Ge (germanium), B substitutional
functional: r2SCAN with HSE06 band edges + a hydrogenic model with r2SCAN's band mass
remark: an unsure finite-size correction; spin-orbit coupling matters here, and is left out; this method missed its lab check
ε(0/−) − E$_{v}$: 0.01 eV
E$_{c}$ − ε(0/−): 0.75 eV
measured: Ge (Fd-3m): defect level above the valence band = 10.8 meV (for B, acceptor, ground state); Ge (diamond, Fd-3m): defect level above the valence band = 0.01 eV (for B, acceptor)

neutral Mg atom interacting with a neutral Si atom in vacuum, vs. E$_{cm}$, classical scattering on the repulsive part of V(r), lowest state found
functional: scalar-relativistic MP2
remark: not checked against measurements
σ$_{m}$ at 100 eV: 2.54 Å²
σ$_{m}$ at 300 eV: 1.37 Å²
σ$_{m}$ at 1000 eV: 0.604 Å²
σ$_{m}$ at 3000 eV: 0.238 Å²